{"compound": "Au2Ag", "system": "thin film exposing the (0001) face, t_film ≈ 14 Å, surface ∥ parent {111}_cubic", "method": "GGA-PBEsol", "lattice constant a [Å]": 2.864, "mean distance to the nearest neighbour [Å]": 2.862, "height between the outermost atoms [Å]": 11.79}